| formula | symmetry | case | method | remark | result | measured |
|---|---|---|---|---|---|---|
| cubic Ti<sub>4</sub>Co<sub>7</sub>Ge<sub>6</sub> | Im-3m | point defect Ir<sub>Ge</sub>, 1 of 12 replaced | PET-OMAD-S (machine-learned potential) | - | substitution energy 1.00 eV | - |
| triclinic Nb<sub>4</sub>NiPdS<sub>8</sub> | P-1 | - | DFT (r2SCAN) | - | E<sub>f</sub> -1.04 eV per atom | - |
| hexagonal WMo<sub>2</sub>Ru<sub>3</sub> | P-6m2 | (11-20) face, d<sub>slab</sub> = 8.2 Å | GAM | - | near-Fermi-level density of states (DOS, window half-width ≈ 0.2 eV) 0.993 states/eV per atom | - |
| Sc<sub>2</sub>Ti<sub>2</sub>CBi<sub>2</sub> | - | (001)-cut slab, thickness: approx. 15 Å, indexing: ordered cell | DFT-PBEsol | - | near-Fermi-level density of states (DOS, window half-width ≈ 0.2 eV) 0.724 states/eV per atom | - |
| KCrSeTe | R3m | (11-20) surface, 7.9 Å film | DFT (LDA) | - | largest local magnetic moment (spin contribution) 3.584 Bohr magnetons | - |
| B11 TiAu | P4/nmm | As substituting for Au, 1 in 16 | DFT (r2SCAN) | - | a-axis length 3.335 Å; c 6.068 Å; average of the 14 shortest interatomic distances from the doping site 3.036 Å; volumetric strain based on volume per atom 0.246 % | - |
| trigonal Hf<sub>3</sub>C<sub>2</sub>N | P-3m1 | - | PET-OMAD-S (machine-learned potential) | - | E<sub>f</sub> -1.39 eV per atom | - |
| tetragonal MgVCo<sub>2</sub> | P4/mmm | - | DFT-PBEsol | - | E<sub>f</sub> -0.09 eV per atom | - |
| tetragonal Al<sub>2</sub>B<sub>3</sub>N<sub>5</sub> | I-4m2 | point defect In<sub>B</sub> (site 2 of 2), 16.7% In substitution | hybrid DFT (HSE06) | - | a-axis length 2.856 Å; c 20.45 Å; average of the 4 shortest interatomic distances from the doping site 2.005 Å; volumetric strain based on volume per atom 11.45 % | - |
| L12 Fe<sub>3</sub>Ga | Pm-3m | (311) face, d<sub>slab</sub> = 6.5 Å | DFT-PBEsol | - | calculated energy band gap 0.00 eV | - |
| monoclinic Mg<sub>7</sub>ZnO<sub>8</sub> | Cm | neutral point defect V<sub>Mg</sub> (site 6 of 7), cell size N<sub>atoms</sub> = 32 | DFT-PBEsol | - | net spin magnetisation per cell 2 Bohr magnetons; largest local magnetic moment (spin contribution) 0.429 Bohr magnetons | - |
| trigonal Mo<sub>2</sub>C | P-31m | point defect Hf<sub>Mo</sub>, 1 of 18 replaced | DFT (r2SCAN) | - | a-axis length 5.225 Å; c 4.793 Å; average of the 3 shortest interatomic distances from the doping site 2.201 Å; volumetric strain based on volume per atom 1.273 % | - |
| D022 TaAl<sub>3</sub> | I4/mmm | point defect As<sub>Al</sub> (site 2 of 2), 1 of 27 replaced | r2SCAN+SOC | - | near-Fermi-level density of states (DOS, window half-width ≈ 0.4 eV) 0.241 states/eV per atom | - |
| orthorhombic TaWSe<sub>4</sub> | Pmma | neutral point defect V<sub>Se</sub> (next to 2 Ta and 1 W), supercell size: 24 atoms, reference: pure elements | PET-OMAD-S (machine-learned potential) | doubtful: it includes the strain energy of another functional's geometry | ΔE<sub>f</sub> 3.35 eV | - |
| orthorhombic SrCdH<sub>4</sub>F<sub>8</sub> | F222 | - | DFT-PBEsol | - | cell volume per atom 11.3 A^3/atom | - |
| orthorhombic Ba<sub>2</sub>SrCl<sub>6</sub> | Immm | - | hybrid DFT (HSE06) | - | E<sub>f</sub> -2.75 eV per atom | - |
| LaRhGa | - | (10-10)-cut slab, thickness: approx. 12 Å, indexing: ordered cell | DFT-PBEsol | - | calculated energy band gap 0.00 eV | - |
| MnAu6Ag2 | C2/m | (100) surface, 8.6 Å film | DFT (LDA) | doubtful: it includes the strain energy of another functional's geometry | surface formation energy 1.70 J/m^2 | - |
| monoclinic Mg<sub>2</sub>Zn<sub>2</sub>S<sub>3</sub>Te | Cm | (010) face, d<sub>slab</sub> = 10.0 Å | r2SCAN-L | doubtful: it includes the strain energy of another functional's geometry | surface formation energy 0.39 J/m^2 | - |
| rhombohedral CaI<sub>2</sub> | R-3m | point defect Se<sub>I</sub>, 1 of 24 replaced | BEEF-vdW | - | calculated largest energy gap near the Fermi level 3.036 eV; calculated E<sub>gap</sub> (HOMO-LUMO) 0.486 eV | undoped CaI2 (P-3m1): band gap 6.0 eV |
| TaNiAl2 | P4/mmm | (110) surface, 10.0 Å film | hybrid DFT (HSE06) | - | calculated energy band gap 0.00 eV | - |
| rhombohedral Al<sub>6</sub>C<sub>3</sub>N<sub>2</sub> | R-3m | point defect F<sub>N</sub>, 1 of 8 replaced | DFT (r2SCAN) | - | a-axis length 3.278 Å; c 40.04 Å; volumetric strain based on volume per atom 1.100 % | - |
| SrCaSn2Te4 | P2/m | - | DFT (r2SCAN) | - | cell volume per atom 34.3 A^3/atom | - |
| Ag2RhCl6 | R-3 | neutral Rh-on-Ag antisite, 36-atom cell | r2SCAN+D3(BJ) | - | mean outward relaxation of the nearest neighbours around the defect -0.319 Å; maximum host-atom displacement Δr<sub>max</sub> 0.396 Å | - |
| W3Mo2 | R-3m | (0001) surface, 13.6 Å film | DFT (r2SCAN) | - | near-Fermi-level density of states (DOS, window half-width ≈ 0.2 eV) 0.562 states/eV per atom | - |
| Cs2NbClI5 | I4mm | K substituting for Cs, 25% K | MS0 | - | near-Fermi-level density of states (DOS, window half-width ≈ 0.4 eV) 0.649 states/eV per atom | - |
| tetragonal Zr<sub>4</sub>IrGa | I422 | (100) face, d<sub>slab</sub> = 13.2 Å | DFT (r2SCAN) | - | mean distance to the closest neighbouring atom 2.736 Å; film thickness measured between the outermost atomic centers 11.53 Å; minimum atomic pair distance r<sub>min</sub> 2.585 Å | - |
| rhombohedral Cd<sub>4</sub>ZnSeTe<sub>4</sub> | R3m | - | DFT-PBEsol | - | E<sub>f</sub> -0.40 eV per atom | - |
| orthorhombic Co<sub>2</sub>PdNi<sub>5</sub> | Pbam | neutral point defect V<sub>Pd</sub>, cell size N<sub>atoms</sub> = 32 | PBEsol+DMFT | - | largest local d moment surviving at long times in the paramagnet 1.531 Bohr magnetons; instantaneous d-shell moment (maximum over sites) 1.843 Bohr magnetons | - |
| Ca2Pt2In | C2/c | (010) surface, 11.3 Å film | DFT-PBEsol | - | calculated energy band gap 0.00 eV | - |
| trigonal SrCu<sub>2</sub>SnSb<sub>2</sub> | P-3m1 | point defect Te<sub>Sb</sub>, 1 of 8 replaced | hybrid DFT (HSE06) | - | near-Fermi-level density of states (DOS, window half-width ≈ 0.4 eV) 0.165 states/eV per atom | - |
| monoclinic Al<sub>2</sub>S<sub>2</sub>Se | C2/m | 2D sheet, N = 2 layers | HSE06+D3 | - | energy of cleavage 0.21 J/m^2 | - |